Calculated properties

Crystal & System & Theory & Remark & Result \\
\hline
reaction Ru(PhEt)(chd)* + O* → Ru(PhEt)* + cyclo[CH(O)CH2CH2CHCHCH]* on Ru(10-15) & PhEt: ethylbenzene, chd: 1,3-cyclohexadiene & rev-vdW-DF2 & the barrier may be far too high, as the path may not begin at the reactant's lowest pose; the path may not begin at the reactant's pose; DFT didn't follow the whole path & d(Ru–C) at the transition state for the bond being cleaved 2.19 angstrom; TS C···O distance (bond formation) 2.70 angstrom; magnitude of the TS imaginary frequency with the slab atoms held fixed 283 cm-1; net adsorbate charge at the transition state from Bader analysis -1.26 e; E$_{ZPE}$(TS) − E$_{ZPE}$(IS) -0.07 eV \\
underdense amorphous InGaZnO$_{4}$ of density 5.24 g/cm³ & Zn atom (bonded to 4 O; 3.98 Å from the defect) at an O vacancy holding one H (charge -1; as H on metal; the missing O was bonded to 2 Ga and 1 Zn; nearest metals Ga at 1.8 Å, Ga at 1.9 Å, Zn at 2.4 Å, Zn at 3.1 Å and Zn at 3.3 Å) & r2SCAN & not checked against measurements; a learned potential made the glass; metals trap two of the electrons, and in HSE06 such forms are almost never as stable as charge +1; without the cell's charged background, about 0.2 eV higher per unit of positive charge; with the core hole its sign may differ & Zn 1s BE shift (initial state only) vs. mean Zn BE of the defect-free film -0.32 eV; change in the atom's initial-state Zn 1s binding energy on introducing the defect 0.03 eV \\